crystal; system; method; remark; result
HBr adsorbed on bare IrO2(110); coverage 0.83 per nm², reacted: split into Br (on Ir) and H (on O), 1 Br-H bond opened; vdW-DF2; "the same calculation in r2SCAN+rVV10 missed its lab check; the thin slab distorts"; reactive adsorption energy E_ads vs. gas-phase adsorbate (more negative = stronger binding) -2.59 eV
hydroxylated monoclinic HfO2(-111), with 2.3 terminal OH and 2.3 bridging OH per nm²; "surface Hf atom (bonded to 6 O, and to N of the adsorbate; 1.8 Å below the adsorbate-free surface's top heavy atom) beside intact adsorbed SiH3(NMe2), coverage 0.76 per nm²"; r2SCAN ΔSCF on r2SCAN+rVV10 geometries; "its lab check passed, but had no case like this; less sure for a transition metal in a compound"; "Hf 4f7/2 chemical shift referenced to the substrate's own Hf 4f7/2 line 0.10 eV; initial-state Hf 4f7/2 chemical shift referenced to the substrate signal 0.07 eV; Hf 4f7/2 final-state shift vs. the substrate line 0.03 eV"
wurtzite aluminum nitride; calcium-zinc pair (Ca(Al)–Zn(Al)), charge 0, spin 1, about C1 symmetry, nucleus: N with 2 Al at 1.86 Å, 1 Zn at 2.04 Å and 1 Ca at 2.20 Å, 3.8 Å from the atom with the most spin; r2SCAN on HSE06 geometries; -; "CQ(¹⁴N) 4.84 MHz; net spin within the atom's Voronoi cell 0.659 electrons"
alpha-cristobalite SiO2 (101) surface, single silanol coverage 4.9 /nm²; "reaction O-Mn(EtCp)* + N2H4 → O-Mn(NHNH2)* + EtCpH (co-reactant's ligand exchange; following O-H* + Mn(EtCp)2 → O-Mn(EtCp)* + EtCpH; the grafted Mn is bonded to one O and one OH of the surface), 1.63 nm² cell"; RPBE//r2SCAN+rVV10; r2SCAN+rVV10 missed its lab check on barriers; "Ea (relative to the adsorbed state) 0.94 eV; TS energy vs. separated reactants 0.57 eV; reverse activation energy from the adsorbed products 0.31 eV; maximum uphill energy along the full pathway through desorption, from any state to any later one 0.94 eV"
β-Si3N4(0001) with 6.0 NH2 and 6.0 NH per nm²; reaction N-H* + B(OiPr)3 → N-B(OiPr)2* + iPrOH (first ligand exchange), 1.50 nm² cell; HSE06-D3(BJ)//r2SCAN+rVV10 with a ωB97M-V cluster correction; not checked against measurements; "ΔE_ads of the pre-reaction complex (negative when bound) -0.81 eV; overall reaction energy ΔE (isolated reactants → isolated products) -0.10 eV; energy change on going from infinitely separated reactants to surface-bound products, before any desorb -0.55 eV; ΔE_des (gaseous product) 0.46 eV"
non-crystalline In-Ga oxide of metal composition In:Ga = 2:1; "In atom (bonded to 5 O and 1 H; to 6 O without the defect; 1.95 Å from the defect) at an O vacancy holding two H (charge 0; as two H on metals; the missing O was bonded to 4 In; nearest metals In at 2.2 Å, In at 2.2 Å, In at 2.3 Å, In at 2.4 Å and Ga at 3.7 Å)"; DFT (r2SCAN); "not checked against measurements; a learned potential made the glass; with the core hole its sign may differ"; "initial-state ΔBE(In 1s) vs. the In mean in the defect-free film 0.11 eV; In 1s binding energy shift in the initial-state approximation, relative to the same atom without the defect -0.03 eV"
the reaction SiH3Cl* → SiH3* + Cl* on Si-terminated NbSi2(10-12) precovered with 5.2 I per nm²; 1.53 nm² cell; harmonic transition-state theory on r2SCAN+rVV10//rev-vdW-DF2; "the same calculation in rev-vdW-DF2 missed its lab check on clean surfaces' barriers; the saddle has no imaginary mode on a rigid slab; the surface itself rearranges; the layer rearranges into a higher form than its reference, and a lower one may exist"; "log₁₀ of the forward rate constant kf (s⁻¹) at 200 °C 8.2; log₁₀ of the forward rate constant kf (s⁻¹) at 300 °C 8.6; log₁₀ of the forward rate constant kf (s⁻¹) at 400 °C 9.0; base-10 logarithm of the reaction probability per incident gas molecule at 300 °C, if not blocked by the layer -2.9"
gaseous BH(NH2)2; name: diaminoborane; G0W0@ωB97X-D3(BJ)//ωB97X-D3(BJ); -; BE of occupied level 7 (levels counted from the highest, degeneracies grouped) 17.9 eV